Computed values

PtCuRh₄Sc₂B₂ (space group I4/mmm) by r2SCAN (remark: doubtful: the cell and its end members may not have kept one structure) → E_mix (ref. ScRh₂PtB and ScRh₂CuB, both P4/mmm) 15.26 meV per atom